Calculated properties

MS2 gives YScN₂ in No. 156 a formation enthalpy of -1.7 eV per atom.

DFT-PBE gives WNb2CN2 in Immm a formation enthalpy of -0.5 eV per atom.

PET-MAD-S 1.6+D3(BJ) (machine-learned potential) predicts that B₆P in No. 166 has a formation enthalpy of -0.3 eV per atom. In experiments on B6P (R-3m), the formation enthalpy is -129.7 kJ/mol (298 K, from white phosphorus; uncertainty up to 25 kcal/mol; assumed Debye temperature used, vapour equilibrium).

PET-OMat-S (machine-learned potential) predicts that TaGaC₂ in No. 186 has a formation enthalpy of 0.2 eV per atom.

SCAN predicts that Fe2CoPt in Pmmm (remark: doubtful: it includes the strain energy of another functional's geometry) has a formation enthalpy of -0.3 eV per atom.

PBE+U predicts that Ruddlesden–Popper V₂Sr₃O₇ has a formation enthalpy of -3.0 eV per atom.

DFT-PBE predicts that CrLuB₃C in No. 55 has a formation enthalpy of -0.5 eV per atom.

AM05 predicts that TaRuBa₂O₆ in No. 123 has a formation enthalpy of -2.6 eV per atom.

rev-vdW-DF2 gives PbSe in No. 139 a formation enthalpy of -0.6 eV per atom. As measured, PbSe (Fm-3m) has a formation enthalpy of -102.93 kJ/mol.

PBE+D3 predicts that CuSbS₂ in No. 38 has a formation enthalpy of -0.1 eV per atom. As measured, CuSbS2 (Pnma) has a formation enthalpy of -119 kJ/mol (298 K, EMF).

DFT-PBEsol gives ordered CaSe₀.₂₅Te₀.₇₅ in No. 115 a formation enthalpy of -1.5 eV per atom.

DFT-PBEsol predicts that a sheet of AgBr has a formation enthalpy of -0.4 eV per atom.

DFT (r2SCAN) gives GeC₅Si₂ in No. 8 a formation enthalpy of 0.2 eV per atom.

r2SCAN+rVV10+SOC predicts that ordered Ta₀.₅Nb₀.₅C in No. 174 has a formation enthalpy of -0.2 eV per atom.

r2SCAN+rVV10 gives MoSeTe in P-3m1 (remark: doubtful: it includes the strain energy of another functional's geometry) a formation enthalpy of -0.5 eV per atom.

rev-vdW-DF2 predicts that ZnSiN₂ in No. 187 has a formation enthalpy of 0.4 eV per atom.